Computed values

Within r2SCAN+rVV10, Hg3(SeO4)(TeO3)2 (space group P2_1, No. 4) is found to have a frequency of the softest optical mode at the Brillouin-zone center of 35 cm^-1, an ω_max(Γ) with LO–TO splitting of 853 cm^-1 and a minimum eigenvalue of the static dielectric tensor of 15.14.
Ba2PdThO6 (space group Fm-3m, No. 225) was studied in HSE06, where its theoretical VBM–CBM gap equals 3.7 eV.
RbPtTl (space group P4/nmm, No. 129) was studied in isotropic Eliashberg theory in r2SCAN, where its Tc (iso. Eliashberg, r2SCAN) equals 0.0 K.
InHI2 (space group Immm) was studied in r²SCAN, where its ion-clamped dielectric constant (r²SCAN) equals 5.24.
CaHg2 (space group P6/mmm, No. 191) was studied in r²SCAN, where its electron-phonon resistivity at 300 K equals 24 μΩ cm.
CsHfIO6 (space group Imma, No. 74) was studied in r2SCAN, of the electrons alone, at long wavelengths, where its birefringence magnitude equals 0.093 and its RI equals 1.937.
Cs2NaLaBr6 (space group I4/m) was studied in DD-r2SCANH with spin-orbit coupling, where its bandgap difference (lowest direct − fundamental, DD-r2SCANH) equals 0.00 eV.
TaO(AsO4) (space group Pnma, No. 62) was studied in PBEsol, of the electrons alone, at long wavelengths, where its RI equals 2.023 and its birefringence magnitude equals 0.273.
PdBi2 (space group I4/mmm, No. 139) was studied in r2SCAN, from the optical spectrum, where its Drude plasma frequency equals 6.27 eV.
Within PBEsol, rock-salt LaSb is found to have a mean linear thermal expansion coefficient at 300 K (full QHA, PBEsol) of 10.3 ppm/K and a magnitude ratio of negative to positive mode contributions to the CTE at 300 K (PBEsol) of 3 %.
D022-TiGa3 (space group I4/mmm) was studied in isotropic Eliashberg theory in r2SCAN, where its Tc (iso. Eliashberg, r2SCAN) equals 0.0 K.
tetragonal CsSnI3 was studied in r²SCAN, where its DOS effective mass of electrons mde equals 0.352 m₀, its effective electron mass mn* in the direction of lowest mass equals 0.056 m₀, its heaviest principal electron mass equals 0.989 m₀, its energy separation to the next conduction band at the CBM equals 0.23 eV, its DOS effective mass md* for holes equals 0.086 m₀ and its lowest hole effective mass in any crystal direction equals 0.074 m₀.